First-principles data

intermetallic RuRh3 (space group Pm-3m, #221); PET-OMAD-S (machine-learned potential); B_0 288 GPa
Th4O4Se3S (space group I4mm); PBEsol; B_0 134 GPa